First-principles data

Calculations on the (11-20) surface of ordered Cd0.75Hg0.25S0.5Te0.5 (P3m1, trigonal) (8.7 Å thin film) with GGA-PBEsol yield an electron affinity (EA) of 4.11 eV.
With DFT-LDA, we obtain for ordered GaGeTe0.5S0.5 (P2/m, monoclinic) (remark: doubtful: it includes the strain energy of another functional's geometry) an energy of mixing ΔE_mix (reference states: GaGeTe and GaGeS, both in space group R-3m) of 1.578 meV atom⁻¹.
Calculations on the (10-10) surface of Au2Ag7 (P-62m) (13.7 Å film) with GGA-PBEsol yield a WF of 4.69 eV.
Calculations on Mg2TiGeN4 (Pmn21, orthorhombic) with MN15-L yield a hole effective mass (harmonic mean over directions) of 1.437 mₑ.
With GGA-PBEsol, we obtain for intermetallic La2IrPd (P4/mmm, tetragonal) a formation energy of -0.64 eV per atom.
Calculations on the Hf_W defect (site 1 of 2) in intermetallic W2Ru3Ir3 (P-6m2, hexagonal) (sublattice concentration 1/6) with HISS yield a D(E) averaged from about 0.4 eV below to about 0.4 eV above E_F of 0.311 states/eV per atom.
With optPBE-vdW, we obtain for the Nb_Si defect in CdI2-type silicon disulfide (P-3m1, trigonal) (sublattice concentration 1/9) a ΔE_sub of -0.48 eV.
With GGA-PBEsol, we obtain for RhPtNi2 (P4mm) (remark: without LO-TO splitting) a highest-frequency Γ mode without LO–TO splitting of 263 cm⁻¹.